Computed values

When the etch step (*O)SiF3 + H2O(g) → *OH + SiF3(OH)(g) (H2O breaking the last Si-O back bond; once the site has reacted with 1 HF) on fluorine-terminated (0001) surface of α-quartz SiO2 (9.7 F atoms per nm²) (lateral cell size: 1.44 nm²) is calculated with r2SCAN+rVV10, the Si-O distance at the transition state (a bond that the reaction forms) is 1.74 Å, the O-H distance at the transition state (a bond that the reaction forms) is 1.27 Å, the scissile O–H bond length in the transition structure is 1.16 Å, the scissile Si–O bond length in the transition structure is 1.89 Å and the TS imaginary frequency (lower bound) is 1076 cm⁻¹.